Calculated properties

LAK on r2SCAN geometries gives a Ga atom (bonded to 4 O; 3.78 Å from the defect) at an O vacancy holding two H (charge 0; as two H on metals; the missing O was bonded to 2 Ga and 1 Zn; nearest metals Ga at 1.7 Å, Ga at 1.9 Å, Zn at 2.0 Å, Zn at 3.8 Å and In at 3.9 Å) in a-InGaZnO4 (remark: such values missed their lab check; a learned potential made the glass) a ⁷¹Ga quadrupolar coupling constant C_Q of 10.3 MHz.